With DFT-r2SCAN, we obtain for Mo on the Si site at the (114)[1-10] symmetric tilt grain boundary in C11b WSi2 (Si substitutional site, 1.7 Å off the boundary plane, 1 solute/0.82 nm²) (remark: not checked against measurements) a segregation energy from a substitutional site in bulk WSi2 (negative if bound) of -1.87 eV.

With DFT-r2SCAN, we obtain for nickel on W sites in the tetragonal WSi2(110) / Ti-terminated TiN(111) coincidence interface (areal solute density 1/0.71 nm⁻², commensurate 4:9 surface cells, θ = 0.2°, ε(TiN) = 1.2%, 0.4%) (remark: not checked against measurements; an idealized interface, with no sites tried inside the TiN) a segregation energy from a substitutional site in bulk WSi2 (negative if bound) (most stable site) of -2.40 eV.